Computed values

Ag2SiS3 (100) surface (Cmc2_1, no. 36), 17.1 Å film by PBEsol → surface energy σ 0.15 J m⁻²
HfZrIr2Sb2 (P-42m, no. 111) by r2SCAN → Debye temperature Θ_D from the average sound velocity 292.5 K
BaCu3O4 (Pm-3n, no. 223) by r2SCAN → DOS within ~0.4 eV of E_F 0.515 states/eV per atom
Ca7CuPt2O12 (C2, no. 5), H_O (site 3 of 6), 1 in 24 by r2SCAN → lattice constant a 9.208 Å, lattice constant b 9.263 Å, lattice parameter c 6.490 Å, average distance from the dopant site to its nearest neighbor 1.589 Å, relative change in mean atomic volume 0.220 %
Mg4Te3S (Amm2, no. 38) by PBEsol → reciprocal of the direction-averaged inverse hole effective mass 0.495 m0, maximum phonon frequency at Γ (simulation cell) 317.4 cm^-1
Nb2CSe2 (R-3m, no. 166), 2D form, 2 layers by r2SCAN+D3(BJ) → cleavage energy 0.55 J m⁻²
CdZnS2 (I-42d, no. 122) by PET-OMAD-S (machine-learned potential) → compression modulus 68 GPa
Sc3Ru2Co, film, in (110) orientation,, about 9 Å thick ({110} on the underlying cubic axes), with Rh for the outermost Co by HSE06 → theoretical E_gap 0.00 eV